crystal & symmetry & case & method & remark & result \\
\hline
MnCuP$_4$ & #10 & - & LDA & - & density of states within about 0.2 eV of the Fermi level 0.371 states/eV per atom \\
AsSBr & #11 & - & vdW-DF3-opt1 & - & electron effective mass 0.27 electron masses \\
Sb$_2$S$_2$Se & #166 & at 1 GPa & rev-vdW-DF2 & - & volume 24.6 Å³ per atom \\
HfZr$_2$NbN$_4$ & #25 & - & HSE06 & doubtful: it includes the strain energy of another functional's geometry & formation energy -1.62 eV per atom \\